Simulation summary

Task: estimate the GGA-PBEsol result for NaLi3H4 [Pm-3m].
Answer: incompressibility 33 GPa

Task: estimate the GGA-PBEsol result for TaW2 [I4/mmm].
Answer: incompressibility 285 GPa

Measurements on Ge (Fd-3m) find a bulk modulus of 75 GPa (diamond, 300 K).
Q: What does GFN1-xTB (tight binding) give for diamond-cubic Ge?
A: The incompressibility is 69 GPa.

Task: estimate the PET-OMAD-S (machine-learned potential) result for NbSiC2 [R3m].
Answer: incompressibility 196 GPa